First-principles data

At the HSE level, TiTa2Mo6 in P-31m shows a volume per atom of 16 Å³ per atom.